Simulation summary

Al4P2NSb (space group Pmm2)
functional: PBE
density of states within about 0.2 eV of the Fermi level: 0.108 states/eV per atom

MgCdSSe (space group P3m1, trigonal), (10-10)-plane biaxial strain: -2.4%, cell clamped out of plane
functional: GW (G0W0 from PBE)
calculated smallest direct gap: 2.453 eV

BaBe3O4 (space group P-62c, hexagonal), lattice fixed to that of SrBe3O4
functional: PBE
mean distance to the nearest neighbour: 1.706 Å
mean distance from the Ba site to its 17 nearest neighbours: 2.875 Å

InAlSb2 (space group P3m1, trigonal)
functional: PBEsol
volume: 31.9 Å³ per atom